Computed values

1. Pt$_2$Ta$_2$Sr (I4/mmm): MS2 (remark: doubtful: it includes the strain energy of another functional's geometry) formation energy -0.2 eV/atom
2. ZnMgSe$_2$ (Pmn2$_1$): TPSS hole mass (harmonic mean over directions) 0.508 m_e
3. Rb2ScCl5 (P4/mmm), on the lattice of Cs2ScCl5: r²SCAN mean distance to the nearest neighbour 2.779 Å, mean distance from the Rb site to its 10 nearest neighbours 3.688 Å
4. ScGa$_5$InSb$_7$ (R3m): r²SCAN lowest optical phonon at the zone centre (negative if imaginary) 16.35 cm⁻¹
5. InSc$_4$YN$_6$ (P3m1): GGA-PBEsol electron effective mass 0.33 m_e
6. Cu$_2$NiSi (I$\bar{4}$m2): HSE06 density of states within about 0.2 eV of the Fermi level 0.287 states/eV per atom, mean Fermi velocity 10.04 10⁵ m/s
7. Ge$_2$BiGaSe$_5$ (Cm), on the lattice of Ge2BiSbSe5: evGW0@r2SCAN theoretical smallest direct gap 1.194 eV
8. Ag$_3$CuGe$_2$Se$_2$Te$_4$ (P1): r²SCAN formation energy -0.1 eV/atom
9. SnGe6Si (I-4), +2% biaxial strain in the (001) plane: r²SCAN lowest optical phonon at the zone centre (negative if imaginary) 79.16 cm⁻¹
10. TiCs$_2$Br$_4$Cl$_2$ (I4/mmm): optB88-vdW elastic constant C33 22.60 GPa, elastic constant C44 10.22 GPa, Poisson's ratio (Hill average) 0.279, longitudinal speed of sound in a polycrystal 2.545 km/s, transverse speed of sound in a polycrystal 1.409 km/s, elastic Debye temperature 145.9 K
11. CsRbCaBrI3 (Imm2), on the lattice of CsRbCaClI3: GGA-PBEsol mean electronic relative permittivity 3.263, long-wavelength refractive index (mean over directions) 1.806
12. CdAuNiSr (R3m), +1.5% biaxial strain in the (11-20) plane: GGA-PBEsol lowest optical phonon at the zone centre (negative if imaginary) 68.32 cm⁻¹
13. HgCdMg$_2$Te$_4$ (P3m1), +1% biaxial strain in the (0001) plane: HSE06 theoretical smallest direct gap 1.291 eV, energy relative to the unstrained cell 1.510 meV/atom, mean in-plane stress, positive in tension 0.694 GPa
14. vanadium ditelluride (P$\bar{3}$m1), +2.4% shear strain between [1-100] and [0001]: rVV10 (remark: without LO-TO splitting) highest zone-center phonon 248 cm-1
15. Sn4PbGeSi2 (Cm), +3% biaxial strain in the (001) plane: rev-vdW-DF2 density of states within about 0.2 eV of the Fermi level 0.180 states/eV per atom, energy relative to the unstrained cell 11.61 meV/atom, mean in-plane stress, positive in tension 1.910 GPa
16. Be$_7$CdS$_5$Se$_3$ (P3m1), +1.5% biaxial strain in the (0001) plane: r²SCAN (remark: without LO-TO splitting) highest zone-center phonon 632 cm-1